Simulation summary

formula & symmetry & case & theory & remark & result \\
\hline
gallium antimonide & F-43m & under a constant hydrostatic tension of 2 GPa, in shear on (111) along [11-2], other stresses relaxed, stress and strain counted from the hydrostatic state & r²SCAN & - & minimum phonon frequency over q-points commensurate with a small supercell at a shear strain of 24.5% (excluding acoustic modes at Γ, imaginary given as negative) 1.39 THz \\
bare RuAl(110) & - & ordered monolayer of the thiol C6H5F9S (R-SH → RS* + ½ H2, R = 1H,1H,2H,2H-perfluorohexyl), 2.66 molecules per nm², 1 per cell & rev-vdW-DF2 & not checked against measurements; r2SCAN+rVV10's magnetism here may be an artefact & reaction energy per molecule relative to the uncoated surface and gas-phase molecules (negative = favorable) -2.61 eV; reaction energy per unit area relative to the uncoated surface and gas-phase molecules (negative = favorable) -7.0 eV/nm²; work function of the surface without the monolayer 4.95 eV \\
aqueous-phase Si–Br bond breaking induced by the OH⁻ ion in Si(SiH3)3–Br (model cluster for halogen-etched silicon) & - & 1 further explicit water, etchant at 1 mol/L, direct path with no adduct & PBE0-D3(BJ)/SMD//B3LYP-D4 & this method missed its lab check; rough, as its top isn't a saddle; with so few waters the barrier may be far off & Gibbs free energy barrier at 25 °C (largest rise from the reactants or any preceding minimum) 33.8 kJ mol⁻¹; log10 of the reaction rate per bond in 1/s from the Eyring equation at 25 °C with 1 M etchant 6.9 \\
α-quartz silica & P3221 & S(O)–S(O) pair, charge +1, spin 1/2, about C2 symmetry, nucleus: Si with 3 O at 1.59 to 1.60 Å and 1 S at 2.15 Å, 2.15 Å from the atom with the most spin, mean of 2 alike & r2SCAN on HSE06 geometries & the isotropic part lacks core polarization & A_iso(²⁹Si) 3.59 MHz; ²⁹Si anisotropic hyperfine parameter b (with A∥ = a + 2b) -1.03 MHz \\
F/Au(100) with 23.8 F atoms nm⁻² adsorbed on the originally clean surface & - & 1.34 nm² cell & rev-vdW-DF2//r2SCAN+rVV10 & a rebuilt layer, which a real surface needn't reach; r2SCAN+rVV10 missed its lab check on level shifts & vacuum level relative to the Fermi level 7.72 eV; Δφ vs. the unmodified surface 2.41 eV \\
a-Co65Ta35 & - & melt-quenched, begun with parallel moments & PBEsol & from only two cells; a learned potential made the glass & N(EF) 1.0 states/(eV atom) \\
isolated slab with 4 metal-atom layers built from bulk ferroelectric Pca21 Hf0.5Zr0.5O2 in the (010) orientation & - & polar axis c, Hf and Zr in alternate planes, bare & r2SCAN on r2SCAN+rVV10 geometries & not checked against measurements; it may have no barrier to the lower form; only metastable & E_surf (mean of both faces) 1.94 J/m²; excess energy over the monoclinic bulk crystal (space group P21/c) 860.4 meV per cation; abs. face-to-face vacuum-level offset 0.00 eV \\
LaF3(0001) & - & ligand transfer F* + HI → I* + HF, which hands I to a top La atom (originally bonded to 9 F), 1.33 nm² cell & RPBE//r2SCAN+rVV10 & r2SCAN+rVV10 missed its lab check on barriers; a higher saddle may lie on the way; a lower path may exist; a more strongly bound state lies off this path; other bonds change too; the saddle may be that of another motion & overall barrier including desorption (largest rise from any state to a later one) 0.30 eV \\
wurtzite GaN with Gd on 33.3% of the cation sites & - & (0001) film at +3% biaxial strain, one quasi-random Ga32Gd16N48 cell, uniform polarization reversal through the layered hexagonal structure & r2SCAN+rVV10 & not checked against measurements & energy barrier for polarization reversal 249.3 meV per formula unit; reaction energy of polarization switching, E_final − E_initial, without dopant rearrangement -0.4 meV per formula unit \\
HfO2 & Pca21 & La on Hf's site, charge +1, spin 1, about C1 symmetry, nucleus: O with 1 O at 2.08 Å and 4 Hf at 2.20 to 2.30 Å, 6.36 Å from the atom with the most spin & r2SCAN on HSE06 geometries & a lower, rearranged state exists; the defect's images may have set the spin's place; the electron may be partly the host's own & electric quadrupole interaction constant eQV_zz/h of O-17 -5.64 MHz; Voronoi spin population of the atom 0.365 electrons \\
bixbyite In2O3 & Ia-3 & Mo on In's site next to interstitial F, charge +1, spin 1/2, on the In site with 6 O at a mean 2.19 Å, about C1 symmetry, nucleus: Mo with 6 O at 1.85 to 2.18 Å and 1 F at 2.07 Å, part of the defect and with the most spin & PBEsol on HSE06 geometries & transition-metal guests' couplings missed their lab check; the orbital term is left out, and may be large & A_iso(⁹⁵Mo) 61.4 MHz; molybdenum-95 axial hyperfine coupling b (A∥ = a + 2b) 31.1 MHz \\
amorphous In-Ga-Zn-O (In:Ga:Zn = 2:1:1) & - & O atom (neighbours In at 2.09 Å (which has 5 O), In at 2.13 Å (4 O), In at 2.29 Å (6 O), In at 2.30 Å (6 O); 2.55 Å from the defect) at an O vacancy (charge +2; the missing O was bonded to 3 In; nearest metals In at 2.2 Å, In at 2.5 Å, Ga at 2.7 Å, Zn at 2.7 Å and Zn at 2.8 Å), 1 eV broadening, energy scale calibrated to ZnO's measured peak & LAK with a full core hole on r2SCAN geometries & such values missed their lab check; a learned potential made the glass; includes a lasting rearrangement of the glass & oxygen K-edge photoabsorption onset (defined by σ reaching 0.25 Mb) 531.17 eV; center of gravity of the O K-edge absorption from 528 to 548 eV 538.28 eV; O K-edge XAS peak position (1st of 2 peaks) 532.4 eV; energy of the 2nd of 2 maxima in the oxygen K-edge X-ray absorption spectrum 538.7 eV \\
reaction HfCp2Cl2* → HfCpCl2* + (Cp)* on Si-terminated HfSi(210) (axes b < c < a) & - & - & optB88-vdW//rev-vdW-DF2 & the same calculation in rev-vdW-DF2 missed its lab check; DFT didn't follow the whole path & reaction barrier measured from the adsorbed reactant 0.89 eV; saddle-point energy with respect to the gaseous reactant -1.18 eV \\
amorphous In-Ga-Zn-O (In:Ga:Zn = 3:2:1) & - & Ga atom (bonded to 4 O; 3.84 Å from the defect) at an O vacancy (charge +2; the missing O was bonded to 1 In, 1 Ga and 2 Zn; nearest metals In at 2.2 Å, Zn at 2.3 Å, Ga at 2.5 Å, Zn at 2.6 Å and In at 3.6 Å) & HSE06 on r2SCAN geometries & such values missed their lab check; a learned potential made the glass; includes a lasting rearrangement of the glass & gallium-71 quadrupolar coupling C_Q 17.3 MHz \\
orthorhombic (Pca2_1) Hf0.5Zr0.5O2(001) ferroelectric capacitor with Cu(110) electrodes at zero bias & - & 8 cation planes thick, ordered alloy, fcc Cu strained to fit the film, abrupt single-domain model, polarization counted from cubic fluorite & PBEsol with a finer k-mesh on r2SCAN+rVV10 geometries & the same calculation in r2SCAN+rVV10 missed its lab check; includes any change in the interface's bonding & electron barrier change ΔΦn upon polarization switching (away from the electrode minus toward it) -0.44 eV \\
2H-aluminum nitride & - & point defect Cd(Al), charge +1, spin 1, about C1 symmetry, nucleus: Al with 4 N at 1.87 to 1.89 Å, 1.89 Å from the atom with the most spin, the lower in isotropic coupling's size of 2 such & r2SCAN on HSE06 geometries & - & ²⁷Al quadrupolar coupling constant -3.33 MHz; Voronoi spin population of the atom -0.003 electrons \\